Calculated properties

Within RPBE, an isolated Mn adatom at the A-type step (square microfacet) of Zn(0001) (remark: the same calculation in r2SCAN+rVV10 missed its lab check on barriers; the adatom is metastable, as it's lower once it enters or rearranges the surface) is found to have an activation energy for adatom hopping along the foot of the step of 0.040 eV.
Within ωB97M-V//r2SCAN+rVV10, the ligand transfer F* + SiFCl3 → Cl* + SiF2Cl2, which hands Cl to a top Li atom (originally bonded to 5 F) on LiF(100) (1.18 nm² cell) (remark: r2SCAN+rVV10 missed its lab check on barriers; a lower path may exist; the saddle may be that of another motion) is found to have a forward activation barrier starting from the adsorbed reactant of 0.86 eV, a transition-state energy vs. reactants at infinite separation of 0.45 eV, an E$_a$,rev (from the adsorbed products) of 1.02 eV and an overall energy barrier, desorption included (largest energy rise from any state to any later state) of 0.86 eV.
An O atom (bonded to 3 In and 1 Zn; 3.40 Å from the defect) at an O vacancy (charge +2; the missing O was bonded to 2 In and 1 Ga; nearest metals Ga at 2.1 Å, In at 2.2 Å, In at 2.3 Å, In at 3.2 Å and Zn at 3.3 Å) in amorphous In-Ga-Zn oxide (In:Ga:Zn = 3:1:1) was studied in r²SCAN (remark: not checked against measurements; a learned potential made the glass; includes a lasting rearrangement of the glass; without the cell's charged background, about 0.2 eV higher per unit of positive charge; with the core hole its sign may differ), where its O 1s binding energy shift without final-state effects, relative to the O average in the defect-free film equals 0.16 eV and its initial-state O 1s core-level binding energy shift relative to the same atom in the defect-free structure equals 0.21 eV.
the C-for-Si substitution in the near-interface region of SiO$_2$ on polar-oriented 4H-SiC (2.3 Å into the amorphous SiO2 from interface 2, the C face, (000-1), of 4H-SiC against SiO2, at a site bonded to 4 O, Fermi level at the VBM of 4H-SiC, against graphite and Si) was studied in HSE (remark: one site in one model; includes a wider rearrangement of the stack; not checked against measurements), where its ΔH$_f$ (q = 0) equals 7.30 eV.
B on Ga's site next to interstitial N in wurtzite GaN [P63mc] (charge +3, Cs symmetry, local vibrational mode: the 12th highest of 13, in a phonon gap) was studied in r²SCAN (remark: its lab check passed, but had no case like this), where its wave number within the harmonic approximation equals 362 1/cm, its harmonic LVM frequency (defect nitrogen as ¹⁵N instead of ¹⁴N) equals 360 1/cm and its harmonic vibrational frequency with the defect's ¹¹B replaced by ¹⁰B equals 363 1/cm.
Migration of the vanadium interstitial in rhombohedral lanthanum aluminate (path: the lowest for long-range travel along one line, charge +2) was studied in r²SCAN (remark: rough, as the host's stress is far from linear; a rival form or path lies close; the supercell may bias an open shell's anisotropy; it may have changed its form; not checked against measurements), where its minimum hopping barrier among orientations at ε = +1% under uniaxial stress σ ∥ [100] equals 0.743 eV.
An O atom (bonded to 3 Ga; 3.05 Å from the defect) at interstitial H (charge -1; as a hydroxyl; nearest metals Ga at 2.4 Å, Zn at 2.4 Å, Zn at 2.5 Å, Ga at 3.0 Å and Ga at 3.4 Å) in a-Ga-Zn-O (cation ratio Ga:Zn = 2:1) was studied in LAK on r2SCAN geometries (remark: such values missed their lab check; a learned potential made the glass; metals trap two of the electrons; includes a lasting rearrangement of the glass), where its ¹⁷O NMR quadrupolar coupling parameter C_Q equals 5.49 MHz.
Within PBEsol on HSE06 geometries, ruthenium in an interstitial position in 4H-silicon carbide [#186] (4H polytype, charge -1, spin 1/2, about C1 symmetry) is found to have a spin population summed over all C atoms of 0.50 electrons, a spin population summed over all Ru atoms of 0.27 electrons and a spin population summed over all Si atoms of 0.23 electrons.